We ran r2SCAN+rVV10 on a free-standing (001) film of 6 cation layers cut from monoclinic (P21/c) ZrO2 (2×1 cell, bare, doped with 2 Dy for Zr and 1 O vacancy per 54 Å² cell, dopants in the middle layers) (remark: not checked against measurements; includes the doped film's leaving its phase) and found that its mean change on doping in the bond vectors of cation layer 1 (counted from the surface, mean of both faces) is 0.21 Å, its mean change on doping in the bond vectors of cation layer 2 (counted from the surface, mean of both faces) is 0.38 Å and its mean change on doping in the bond vectors of cation layer 3 (counted from the surface, mean of both faces) is 0.66 Å.
We ran r2SCAN+rVV10 on a vacuum-separated ZrO2 (101) slab containing 6 cation planes and constructed from the tetragonal structure (space group P42/nmc) (indexed on a 3.6 × 3.6 × 5.2 Å cell, with 2 H2O taken up on each face, doped with 2 Y for Zr and 1 O vacancy per 45 Å² cell, dopants in the second cation layer) (remark: not checked against measurements; includes a lasting rearrangement of the host) and found that its mean change on doping in the bond vectors of cation layer 1 (counted from the face near the dopants) is 0.68 Å, its mean change on doping in the bond vectors of cation layer 2 (counted from the face near the dopants) is 0.41 Å, its mean change on doping in the bond vectors of cation layer 3 (counted from the face near the dopants) is 0.10 Å, its mean change on doping in the bond vectors of cation layer 4 (counted from the face near the dopants) is 0.04 Å, its mean change on doping in the bond vectors of cation layer 5 (counted from the face near the dopants) is 0.02 Å and its mean change on doping in the bond vectors of cation layer 6 (counted from the face near the dopants) is 0.01 Å.
We ran r2SCAN+rVV10 on an m-HfO2 (-111) slab in vacuum (P21/c, 6 cation layers) (2×1 cell, bare, doped with 2 Al for Hf and 1 O vacancy per 87 Å² cell, dopants in the middle layers) (remark: not checked against measurements) and found that its mean change on doping in the bond vectors of cation layer 1 (counted from the surface, mean of both faces) is 0.02 Å, its mean change on doping in the bond vectors of cation layer 2 (counted from the surface, mean of both faces) is 0.05 Å and its mean change on doping in the bond vectors of cation layer 3 (counted from the surface, mean of both faces) is 0.20 Å.
When a free-standing (110) film of 6 cation layers cut from rutile (P42/mnm) TiO2 (2×1 cell, bare, doped with 1 Ce for Ti per 38 Å² cell, dopants in the outermost cation layer) is calculated with r2SCAN+rVV10 (remark: not checked against measurements), the mean change on doping in the bond vectors of cation layer 1 (counted from the face near the dopants) is 0.39 Å, the mean change on doping in the bond vectors of cation layer 2 (counted from the face near the dopants) is 0.15 Å, the mean change on doping in the bond vectors of cation layer 3 (counted from the face near the dopants) is 0.04 Å, the mean change on doping in the bond vectors of cation layer 4 (counted from the face near the dopants) is 0.02 Å, the mean change on doping in the bond vectors of cation layer 5 (counted from the face near the dopants) is 0.01 Å and the mean change on doping in the bond vectors of cation layer 6 (counted from the face near the dopants) is 0.01 Å.
We ran r2SCAN+rVV10 on a free-standing (-111) film of 6 cation layers cut from monoclinic (P21/c) Hf0.5Zr0.5O2 (Hf and Zr in alternate planes, bare, doped with 1 Y for Hf and 1 interstitial H per 44 Å² cell, dopants in the outermost cation layer) (remark: not checked against measurements) and found that its mean change on doping in the bond vectors of cation layer 1 (counted from the face near the dopants) is 0.20 Å, its mean change on doping in the bond vectors of cation layer 2 (counted from the face near the dopants) is 0.05 Å, its mean change on doping in the bond vectors of cation layer 3 (counted from the face near the dopants) is 0.02 Å, its mean change on doping in the bond vectors of cation layer 4 (counted from the face near the dopants) is 0.01 Å, its mean change on doping in the bond vectors of cation layer 5 (counted from the face near the dopants) is 0.00 Å and its mean change on doping in the bond vectors of cation layer 6 (counted from the face near the dopants) is 0.00 Å.